Crystal  Symmetry  Case  Method  Result
ordered In$_{0.5}$Al$_{0.25}$Ga$_{0.25}$As$_{0.5}$Sb$_{0.5}$  Pm, no. 6  +1.5% equibiaxial strain in (001)  r2SCAN  maximum first-shell bond length around indium 2.810 Å; strain along the (001) plane normal -0.853 %
IrIn$_2$  C2/m, no. 12  +1.5% equibiaxial strain in (001)  r2SCAN  maximum first-shell bond length around indium 3.273 Å; strain along the (001) plane normal -1.692 %
ordered In$_{0.25}$Al$_{0.25}$Ga$_{0.5}$Te$_{0.25}$Se$_{0.75}$  Cm, no. 8  +1.6% equibiaxial strain in (100)  r2SCAN+D3(BJ)  maximum first-shell bond length around indium 2.771 Å; strain along the (100) plane normal -1.111 %